formula; symmetry; case; observed; method; remark; surface formation energy [J/m2]
Ru-Rh-Co-Al compound RuRhCoAl3; P3m1; (11-20) face, 6.2 Å film; -; MACE-MPA-0 (machine-learned potential); -; 2.10
Ti4NbN4; I4/m; (100) surface, 6.7 Å film; -; DFT-HSE06; doubtful: it includes the strain energy of another functional's geometry; 2.42
(001) indium(III) arsenide surface; P4_2/mnm; 10.8 Å film; InAs (F-43m): surface energy = 0.43 J/m² (single crystal, (110) face, indentation); DFT-PBEsol; -; 0.51
Mg3Ge2; P43212; (100) surface, 10.6 Å film; -; MACE-MPA-0 (machine-learned potential); -; 0.60
Hf3P; Cmcm; (010) surface, 15.4 Å film; -; DFT-HSE06; doubtful: it includes the strain energy of another functional's geometry; 2.07
(010) Ta2NbAsP2 surface; Amm2; 10.0 Å film; -; r2SCAN+D3(BJ)-ATM; -; 2.94
CrB; Cmcm; (100) surface, 5.8 Å film; -; PET-OMat-S (machine-learned potential); -; 3.91
BaMg2AuZn; I4mm; (100) surface, 4.5 Å film; -; optB88-vdW; doubtful: it includes the strain energy of another functional's geometry; 0.74
Ti-Mo-Al compound TiMo2Al; F-43m; (110) face, 11.0 Å film; -; vdW-DF-cx; doubtful: it includes the strain energy of another functional's geometry; 2.50
TlSbTeO6; P312; (11-20) surface, 10.6 Å film; -; r2SCAN+SOC; doubtful: it includes the strain energy of another functional's geometry; 0.86
CoAl6Ge2 (cobalt aluminum germanide); P-62m; (10-10) face, 17.2 Å film; -; HISS; doubtful: it includes the strain energy of another functional's geometry; 0.83
Sr-Sc-Ni compound SrSc4Ni5; P4/mmm; (110) face, 9.0 Å film; -; WC; doubtful: it includes the strain energy of another functional's geometry; 1.32